[r²SCAN] TiGeSe (P4/nmm, no. 129): ΔHf = -0.86 eV/atom
[r²SCAN] Ni2Pd6CuAu3Al6 (Cm): ΔHf = -0.61 eV/atom
[r²SCAN] AgInSnSe2S2 (Imma, no. 74): ΔHf = -0.52 eV/atom
[r²SCAN] YHfPd6 (P63/mmc): ΔHf = -0.87 eV/atom
[r2SCAN+rVV10] K2ZnSe2 (Ibam): ΔHf = -1.23 eV/atom
[r²SCAN] Mo6RhGa (Pm-3, no. 200): ΔHf = -0.08 eV/atom
[r2SCAN+rVV10] SrSn4S5 (I4/m, no. 87): ΔHf = -0.83 eV/atom
[r2SCAN+rVV10] AgBe2AlTe4 (I-42m): ΔHf = -0.39 eV/atom
[r²SCAN] GaIr(BO3)2 (R-3, no. 148): ΔHf = -1.96 eV/atom
[r2SCANh] Si15BC16 (Cm, no. 8): ΔHf = -0.23 eV/atom
[r²SCAN] Ta3InC2S2 (P63/mmc, no. 194): ΔHf = -0.81 eV/atom
[r2SCAN+rVV10] LiAlSiTe4 (I-4, no. 82): ΔHf = -0.49 eV/atom
[r2SCAN0] SrCaO2 (P4/mmm, no. 123): ΔHf = -3.03 eV/atom
[r2SCAN+rVV10] ScZrAsP (P4/nmm, no. 129): ΔHf = -1.57 eV/atom
[r²SCAN] Pt2GaGe2 (P63/mmc): ΔHf = -0.47 eV/atom
[r²SCAN] ZrWCo4 (F-43m): ΔHf = 0.00 eV/atom
[r2SCAN+rVV10] Li2Ru4Ga2Al3 (I4/mmm): ΔHf = -0.51 eV/atom
[r2SCAN+rVV10] galena (PbS): ΔHf = -0.67 eV/atom [lab value: formation enthalpy -0.5203 eV/atom (298 K)]
[r²SCAN] Ba18Y11IrMo6O54 (P-1, no. 2): ΔHf = -3.10 eV/atom
[r2SCANh] Li2Sr3B26 (Cmmm, no. 65): ΔHf = -0.39 eV/atom
[r²SCAN] W3Ga (Pmma, no. 51): ΔHf = 0.20 eV/atom
[r2SCAN+U] Cu2MoO6 (P42/mnm, no. 136), no spin: ΔHf = -1.08 eV/atom
[r²SCAN] Au4HgSb12 (Im-3, no. 204): ΔHf = 0.00 eV/atom
[HSE06+D3] BiGaF8 (C2/m, no. 12): ΔHf = -2.10 eV/atom
[r²SCAN] Ti4C3 (Pm-3m): ΔHf = -0.82 eV/atom
[MS2] Cs18Ti4O17 (P-1, no. 2): ΔHf = -2.00 eV/atom
[r²SCAN] Cu3NiTe8 (R-3, no. 148): ΔHf = -0.05 eV/atom
[r²SCAN] RbHf4Ta2N9 (Cmcm, no. 63): ΔHf = -1.54 eV/atom
[r²SCAN] Ta2W6CoAl (P2/m, no. 10): ΔHf = -0.01 eV/atom
[r²SCAN] SrCaY2Co2Ru2Si4 (P4mm, no. 99): ΔHf = -0.68 eV/atom
[r²SCAN] CuNi15Th16N32 (I4/m, no. 87): ΔHf = -1.06 eV/atom
[r2SCAN+rVV10] K3SnBS5 (Cm, no. 8): ΔHf = -1.02 eV/atom